Calculations on cubic boron arsenide ((001) plane strained biaxially by -2.4%, remaining dimensions unchanged) with PBEsol yield an elastic strain energy of 19.03 meV atom⁻¹ and a ⟨σ_∥⟩ (tension positive) of -9.392 GPa.